Computed values

crystal	symmetry	functional	remark	highest zone-center phonon frequency [cm-1]
Cu1 N1 Ti2 Zr1	P4/mmm	DFT (LDA)	without LO-TO splitting	726